Simulation summary

| crystal | system | functional | remark | Ec − ε(1+/1-) [eV] |
|---|---|---|---|---|
| fluorine-on-oxygen substitutional defect in InGaZnO4 (amorphous, 270 K/ps cooling) | O site with d(O–Zn) = 1.93 Å and d(O–In) = 2.06, 2.13 Å in the defect-free cell | DD-PBE0 | a learned potential made the glass; not checked against measurements; one site in one model | -0.70 |